DFT results

formula	system	functional	remark	mean internuclear distance r of the bonds taking part in the stretch [angstrom]	Cartesian interatomic force constant along the bond [eV/Å²]
hydroxylated α-cristobalite SiO2(101) (single silanols, 4.9 OH/nm²)	band of the Si-O stretch of OH bonded to Si (the higher in wavenumber of 2 such; one mode per cell) at the reacting site after the step O-SiMe3* + SiH2(NEt2)2 → O-SiH2(NEt2)* + SiMe3(NEt2) (earlier: SiMe3(NMe2) binds at O-H and loses NMe2 as HNMe2), simulation cell of 1.6 nm²	r2SCAN+rVV10	the product may have lower forms	1.613	27.4